r2SCAN gives LiCaN (P4_2/mmc) a mh* (harmonic average over directions) of 0.673 m0. HSE06 gives cubic double perovskite strontium aluminum tantalate (-2.4% uniaxial strain along [001]) a computed minimum direct energy gap of 5.174 eV, an E_strain of 5.933 meV per atom and a uniaxial stress (+ tensile, − compressive) of -6.994 GPa. MACE-MPA-0 (machine-learned potential) gives calcium peroxide (Cmcm) an atomic volume of 14.6 Å³ per atom. MACE-MPA-0 (machine-learned potential) predicts that Mg3Hg3S4Te2 (P3m1) has an arithmetic mean of the Voigt and Reuss shear moduli of 14.58 GPa, a modulus of elasticity (Hill average) of 39.04 GPa, a c11 of 63.03 GPa, a c12 of 33.81 GPa, a c13 of 25.58 GPa and a c33 of 67.60 GPa. PBEsol gives W2GeP (P4mm) a c13 of 145.4 GPa, a c33 of 365.7 GPa, a c44 of 167.1 GPa, a ν_VRH of 0.227, a polycrystalline longitudinal elastic wave velocity vl of 5.676 km/s and a transverse wave speed cT in a polycrystalline solid of 3.373 km/s. r2SCAN gives KLi2SbS4 (I-42m) a computed bandgap energy of 2.57 eV. PBEsol predicts that TiPtCu (P4/nmm) (remark: without LO-TO splitting) has a highest-frequency Γ mode without LO–TO splitting of 289 cm⁻¹. r2SCAN gives PbSnSe2 (R3m) (remark: without LO-TO splitting) a highest-frequency Γ mode without LO–TO splitting of 167 cm⁻¹. MACE-MPA-0 (machine-learned potential) predicts that CsZn4P2As (P4/mmm) has a compression modulus of 31 GPa. SCAN0 gives ordered Zr0.5Hf0.5GeO4 (Immm) (at 5 GPa) a computed bandgap energy of 4.53 eV. r2SCAN gives Ga4As3Sb (R3m) a lowest optical-branch frequency at the BZ center (negative for an imaginary mode) of 44.23 cm⁻¹. HSE06 predicts that ordered RbNa0.5Li0.5Se (P-4m2) has a computed bandgap energy of 3.21 eV.